Calculated properties

formula & case & theory & remark & height h of Cl above the top atoms of the bare surface [Å] & nearest-neighbor Cl–Ru distance [Å] & Bader net atomic charge Q(Cl) [e] \\
\hline
Cl in-diffusion saddle point at the (0001)-oriented Ru surface & Cl at 1.7 atoms/nm², between the most stable on-surface site and the most stable site in the 2.15–4.3 Å subsurface region & rev-vdW-DF2 & the saddle leads to a state with a displaced host atom & -3.08 & 2.10 & -0.46 \\